First-principles data

When the (1 1 0) surface plane of tetragonal NbRu2Al (space group #123) (6.6 Å thick) is calculated with PBE, the D(E) averaged from about 0.2 eV below to about 0.2 eV above EF is 0.791 states/eV per atom.
When a Br(Se) center (site 7 of 7) in monoclinic Nb2W2SSe7 (space group #6) (substitution level 1/14) is calculated with optB88-vdW, the D(E) averaged from about 0.4 eV below to about 0.4 eV above EF is 0.294 states/eV per atom.
When rhombohedral GaAl4As3Sb2 (space group #160) is calculated with PET-OMat-S (machine-learned potential), the minimum optical phonon frequency ω_min at the Γ point (imaginary modes negative) is 38.47 cm⁻¹.
When a nanosheet of monoclinic diarsenic triselenide (As2Se3) (space group #12) (2-layer) is calculated with PBE+rVV10L, the valence band maximum below the vacuum level is 5.21 eV.
Experiment gives TaCo2 (Fd-3m) a = 6.729 Å (β, f.c.c.). When C15 TaCo2 (space group Fd-3m) is calculated with PBE, the lattice constant a is 6.720 Å.
In experiments on Pd (fcc, Fm-3m), the mean surface energy is 2.1 J/m². When the (1 1 1) surface plane of palladium (Pd) (9.1 Å thick) is calculated with PW91 (remark: doubtful: it includes the strain energy of another functional's geometry), the surface energy γ is 1.31 J m-2.
When a Vac(Al)^0 center in tetragonal MnNiAl2 (space group #123) (32-atom host supercell, chemical potentials taken from the elemental phases) is calculated with PBEsol, the energy of formation is 2.93 eV.
When a nanosheet of Pb2Sn2Se5S is calculated with rev-vdW-DF2 (remark: doubtful), the electron work function is 6.15 eV.